DFT results

[r²SCAN+U+rVV10] Cs3BaMn2Br9 (space group P-3m1): enthalpy of formation = -1.8 eV atom⁻¹
[r²SCAN+rVV10] Rb2SrPuBr8 (space group P2/m): enthalpy of formation = -1.9 eV atom⁻¹
[r²SCAN+rVV10] RbErS2 (space group R-3m): enthalpy of formation = -2.2 eV atom⁻¹
[r²SCAN+rVV10] CsHfHTe2 (space group P21/m): enthalpy of formation = -0.9 eV atom⁻¹
[r²SCAN+rVV10] Cs3GeCl7 (space group P4/mbm): enthalpy of formation = -1.8 eV atom⁻¹
[r²SCAN+rVV10] C13H9FN2O4 (space group P21): enthalpy of formation = -0.4 eV atom⁻¹
[r2SCAN meta-GGA] LaScAu4 (space group P4/mmm): enthalpy of formation = -0.8 eV atom⁻¹
[r2SCAN meta-GGA] Mg14HfAl (space group Amm2): enthalpy of formation = 0.0 eV atom⁻¹
[r2SCAN meta-GGA] ordered Rb0.5Na0.5AsO3 (space group C2/c): enthalpy of formation = -1.6 eV atom⁻¹
[r2SCAN meta-GGA] Ni2RhZn (space group Cmmm): enthalpy of formation = -0.1 eV atom⁻¹
[r²SCAN+rVV10] MnScInTe3 (space group Pnma): enthalpy of formation = -0.8 eV atom⁻¹
[r2SCAN meta-GGA] Zr6IrPd (space group I4/mmm): enthalpy of formation = -0.4 eV atom⁻¹
[r2SCAN meta-GGA] Ba3Sr3InGa2 (space group P-62m): enthalpy of formation = -0.3 eV atom⁻¹
[r2SCAN meta-GGA] Ti6TaRu5 (space group Immm): enthalpy of formation = -0.6 eV atom⁻¹
[r2SCAN meta-GGA] Hf4PtGa (space group P4/mcc): enthalpy of formation = -0.6 eV atom⁻¹
[r2SCAN meta-GGA] TiMoIr6 (space group P4/mmm): enthalpy of formation = -0.6 eV atom⁻¹
[r2SCAN meta-GGA] Ca2SF2 (space group P-3m1): enthalpy of formation = -3.5 eV atom⁻¹
[r²SCAN+rVV10] C5H4CdN2O5 (space group P21/c): enthalpy of formation = -0.7 eV atom⁻¹
[r2SCAN meta-GGA] AgTeO4 (space group C2/c): enthalpy of formation = -0.6 eV atom⁻¹
[r²SCAN+rVV10] Cs2Ho2NpSe6 (space group C2/m): enthalpy of formation = -1.9 eV atom⁻¹
[r2SCAN meta-GGA] Na2Mn2VSe6 (space group C2/m): enthalpy of formation = -1.0 eV atom⁻¹
[r2SCAN meta-GGA] Zr3PtCu2Al3 (space group P-62m): enthalpy of formation = -0.7 eV atom⁻¹
[r2SCAN meta-GGA] CaNi2PH (space group Cmcm): enthalpy of formation = -0.8 eV atom⁻¹
[r²SCAN+rVV10] Rb3Dy3HfS8 (space group R-3m): enthalpy of formation = -2.1 eV atom⁻¹